1. vacancy-compensated Er-doped Pca2₁ Hf0.5Zr0.5O2, Er on 6.25% of cation sites and vacancies on 1.56% of O sites, -2% biaxial strain relative to the polar phase's (111) plane, lowest-energy orientation for this phase, one Hf15Zr15Er2O63 SQS cell: r2SCAN+rVV10 volume per cation 33.13 Å³, mean in-plane stress (tensile positive) -7.8 GPa
2. vacancy-compensated Gd-doped Pca2₁ Hf0.5Zr0.5O2, Gd on 12.5% of cation sites and vacancies on 3.12% of O sites, (111) film, ε_xx = ε_yy = +2%, single SQS cell (Hf14Zr14Gd4O62), lowest unconstrained switching pathway found, 32 f.u. switched: r2SCAN+rVV10 (remark: the polar phase is strongly distorted; 4f levels left out) average volume per cation in the transition-state structure 35.03 Å³, calculated band gap E_g (at the transition state) 3.81 eV
3. wurtzite AlN with Ca on 16.7% of the cation sites and Si on 16.7% of the cation sites, (0001) film at +3% biaxial strain, one quasi-random Al32Ca8Si8N48 cell, uniform polarization reversal through the layered hexagonal structure: r2SCAN+rVV10 average volume per cation in the transition-state structure 20.63 Å³, transition-state c/a ratio 1.355, calculated band gap E_g (at the transition state) 2.86 eV
4. strontium and titanium co-doped AlN, hexagonal BN-like polymorph with planarity enforced, 4.17% and 4.17% of cation sites respectively, stress-free, Al44Sr2Ti2N48 SQS supercell, one configuration: r2SCAN+rVV10 volume per cation 20.30 Å³, c/a axial ratio 1.264
5. vacancy-compensated Mg-doped Pca2₁ Hf0.5Zr0.5O2, Mg on 6.25% of cation sites and vacancies on 3.12% of O sites, (111) film, ε_xx = ε_yy = 0%, single SQS cell (Hf15Zr15Mg2O62), lowest unconstrained switching pathway found, 32 f.u. switched: r2SCAN+rVV10 average volume per cation in the transition-state structure 33.37 Å³, calculated band gap E_g (at the transition state) 4.45 eV
6. magnesium and hafnium co-doped Al0.67Sc0.33N, hexagonal BN-like polymorph with planarity enforced, 4.17% and 4.17% of cation sites respectively, stress-free, Al28Sc16Hf2Mg2N48 SQS supercell, one configuration: r2SCAN+rVV10 volume per cation 22.36 Å³, c/a axial ratio 1.247
7. Sr/Si co-doped zinc-blende AlN (4.17% Sr and 4.17% Si, as fractions of cation sites), stress-free, Al44Sr2Si2N48 SQS supercell, one configuration: r2SCAN+rVV10 volume per cation 21.34 Å³
8. magnesium and germanium co-doped GaN, hexagonal BN-like polymorph with planarity enforced, 25% and 25% of cation sites respectively, stress-free, Ga24Mg12Ge12N48 SQS supercell, one configuration: r2SCAN+rVV10 volume per cation 22.15 Å³, c/a axial ratio 1.345